First-principles data

## amorphous Hf2Si2O5N2, reaction Si-O + H2 → Si-H + H-O of one molecule with one Si-O bond, at one 1.64 Å bond picked for a low transition state, with the attacked Si bonded to 3 O and 1 N, and the leaving O to 1 Si and 2 Hf at angles of 90° and 138° to the bond, at the transition state
r2SCAN+rVV10 results
remark: a learned potential made the glass; other bonds change too; the attacked bond doesn't fully break
Bader charge of the attacked Si: 3.18 e
Bader charge of the leaving O: -1.47 e
Bader charge of the molecule's attacking H: -0.55 e
Bader charge of the transferred H: 0.52 e

## hydrogenated amorphous SiCN with 21 atomic percent hydrogen (simulated as Si46N32C26H28), reaction Si-C + H2 → Si-H + H-C of one molecule with one Si-C bond, single Si–C bond (2.09 Å) selected for a low-lying transition state, with the Si under attack coordinated by 2 N + 2 C and the leaving C coordinated by 1 H + 3 Si, angles to the bond 101°, 111° and 129°, bare site before the molecule approaches
r2SCAN+rVV10 results
remark: the glass is a bond-switching model
Bader charge of the attacked Si: 2.79 e
Bader charge of the leaving C: -1.84 e